Compound & Symmetry & Theory & BR (300 K, r2SCAN) [GPa] \\
\hline
Mg3TiNi8Ge4 & Pm-3m & r²SCAN, Reuss's bound at 300 K & 135.5 \\
ZrSn2O6 (zirconium tin oxide) & Cmmm & r²SCAN, Reuss's bound at 300 K & 198.1 \\
hexagonal RhB & - & r²SCAN, Reuss's bound at 300 K & 278.7 \\
CsVN2 (cesium vanadium nitride) & Fd-3m & r²SCAN, Reuss's bound at 300 K & 113.1 \\
Ni3P2 (nickel phosphide) & C2/m & r²SCAN, Reuss's bound at 300 K & 155.4 \\
L12 Ni3Ge & Pm-3m & r²SCAN, Reuss's bound at 300 K & 203.2 \\
LaSbSiO6 & P-31c & r²SCAN, Reuss's bound at 300 K & 156.0 \\
AlScTeO6 & P312 & r²SCAN, Reuss's bound at 300 K & 171.1 \\
ZnPtO2 (zinc platinum oxide) & P42/mmc & r²SCAN, Reuss's bound at 300 K & 174.9 \\
CmO2 & Fm-3m & r²SCAN, Reuss's bound at 300 K & 157.5 \\
Hf2Co2SnSb & P-4m2 & r²SCAN, Reuss's bound at 300 K & 135.8 \\
ordered Sr0.5Ca0.5ZrO3 & Pmc21 & r²SCAN, Reuss's bound at 300 K & 154.2 \\